First-principles data

## SrHfP2O8 (C2/m), neutral O vacancy (site 1 of 3), 36-atom cell, from the pure elements
r2SCAN results
formation energy: 4.92 eV

## Ca₂PtAu (Amm2), (0 1 0) slab, t_film = 3.9 Å
PBEsol results
surface energy γ: 0.87 J/m^2

## ScNi₂Al₃ (P6₃/mmc)
r2SCAN+rVV10 results
density of states N(E) averaged over approximately E_F ± 0.4 eV: 0.378 states/eV per atom

## Pt₃Ni₃Ge₄ (Amm2), neutral Ge vacancy (next to 4 Ni and 4 Pt), 30-atom cell, chemical potentials of the pure elements
PET-OMat-S (machine-learned potential) results
formation energy: 1.71 eV

## CrSnO₂ (P6₃/mmc), Sb dopant on a Sn site, 1/8 substitution
HSE06 results
remark: doubtful: it includes the strain energy of another functional's geometry
substitution energy E_sub: 0.40 eV

## AlZrSe (P4/nmm)
r2SCAN results
density of states N(E) averaged over approximately E_F ± 0.4 eV: 0.667 states/eV per atom

## Ba₂UCuO₆ (I4/m), (1 0 0) slab, t_film = 8.5 Å
PBEsol results
EA: 4.41 eV

## TiClI₂ (Ama2)
r2SCAN+D3(BJ) results
density of states N(E) averaged over approximately E_F ± 0.4 eV: 0.463 states/eV per atom
DOS spin polarization near E_F: 93.62 %
highest spin moment of any atom: 0.886 Bohr magnetons

## TiMoN (I4₁md)
PBEsol results
calculated band gap E_g: 0.00 eV

## Ir₃InB (R3̄m), Tl dopant on an In site, 1/7 substitution
r2SCAN results
lattice parameter along the a axis: 5.863 Å
c: 7.176 Å
average distance from the dopant site to its 12 nearest neighbors: 2.969 Å
relative change in volume per atom: 0.383 %

## BaNCOI (Pnma), (0 0 1) slab, t_film = 11.8 Å
HSE06 results
EA: 1.42 eV

## InAl4As2Sb3 (R3m), S substituting for As (site 1 of 2), 12.5% S
LDA results
remark: doubtful: the moment doesn't fit the electron count, so bands are partly filled on this k-mesh
net spin magnetic moment per cell: 0.502 Bohr magnetons
highest spin moment of any atom: 0.030 Bohr magnetons

## Au₃Sb₂, (0001)-oriented film, thickness of about 8 Å, with substitution of the outermost Au by Ni
r2SCAN results
work function: 4.28 eV

## SrRh₂O₆ (P3̄1m), (112̄0) slab, t_film = 10.4 Å
r2SCAN+D3(BJ)-ATM results
ionization potential: 5.82 eV

## ZrPtSi2 (P21/m), neutral Si interstitial, 32-atom cell, from the pure elements
r2SCAN+D3(BJ)-ATM+SOC results
remark: doubtful: it includes the strain energy of another functional's geometry
formation energy: 3.67 eV

## CsMg₄As₃ (P4/mmm), S dopant on an As site (8-fold site), 1/12 substitution
r2SCAN results
lattice parameter along the a axis: 4.466 Å
c: 10.80 Å
average distance from the dopant site to its 8 nearest neighbors: 2.834 Å
relative change in volume per atom: -0.355 %

## AgAl3As2Te2 (P-4m2)
HSE06 results
lattice parameter along the a axis: 4.139 Å
c: 12.44 Å
mass density: 4.626 g/cc
mean nearest-neighbour (NN) spacing: 2.556 Å
mean separation ⟨d⟩ between arsenic and its 4 closest neighbors: 2.488 Å

## Pt₇Ni (Fm3̄m), neutral B interstitial, 32-atom cell, chemical potentials of the pure elements
PBEsol results
formation energy: -0.13 eV

## β-InSe (P6₃/mmc)
r2SCAN+rVV10 results
CBM effective mass: 0.11 m_0
experimental value: InSe (phase not stated): electron mass 0.143 m_e

## InSbS₃ (C2/m), nanosheet, 2-layer stack
HISS results
remark: doubtful: the result may have an error that comes from the set-up or the analysis
CBM effective mass: 0.32 m_0

## Nb6NiCu (I4/mmm), (100) surface, 4.6 Å film
HSE06 results
work function: 4.39 eV

## Sc₃HfPd₄ (R3̄m), (112̄0) slab, t_film = 6.9 Å
SevenNet-0 (machine-learned potential) results
surface energy γ: 0.99 J/m^2

## InAlAsSb (P3m1), (112̄0) slab, t_film = 10.8 Å
LDA results
remark: doubtful: it includes the strain energy of another functional's geometry
surface energy γ: 0.52 J/m^2

## La₂RhGe (Amm2), neutral B interstitial, 24-atom cell, chemical potentials of the pure elements
r2SCAN results
formation energy: -0.06 eV

## Ni6GaAl5 (Cmmm), neutral Ga-on-Ni antisite (next to 6 Al and 2 Ga), 36-atom cell, from the pure elements
HSE06 results
remark: doubtful: it includes the strain energy of another functional's geometry
formation energy: 1.75 eV

## BaAu₂SiS₃Se (P1), P dopant on a S site (site 3 of 3), 8.33% P-doped
r2SCAN results
lattice parameter along the a axis: 6.460 Å
b-axis length: 6.476 Å
c: 6.468 Å
average distance from the dopant site to its 2 nearest neighbors: 2.270 Å
relative change in volume per atom: -1.596 %

## Sc₈C₅ (C2/m), neutral Sc vacancy (site 3 of 3), supercell of 26 atoms
OFR2 results
density of states N(E) averaged over approximately E_F ± 0.4 eV: 0.415 states/eV per atom

## InAl₂As₃ (Cc)
HSE06 results
atomic volume: 24.6 Å³/atom

## K₂Hf₂Br₅Cl (Amm2)
r2SCAN results
formation energy from the elements: -1.54 eV/atom

## BaPbMgF₆ (Cmcm)
GAM results
remark: doubtful: it includes the strain energy of another functional's geometry
ΔH_mix relative to Ba₂MgF₆ (I4/mmm) and Pb₂MgF₆ (I4/mmm): -16.31 meV atom⁻¹

## MnPt₆Ni₅ (P2/m), (0 0 1) slab, t_film = 12.9 Å
HSE06 results
calculated band gap E_g: 0.00 eV

## Cs₂PbZn₂S₄ (C2/m), (0 1 0) slab, t_film = 6.1 Å
HSE06 results
mean nearest-neighbour (NN) spacing: 2.550 Å
distance between the top and bottom atomic planes of the slab: 6.734 Å
separation of the closest pair of atoms: 2.187 Å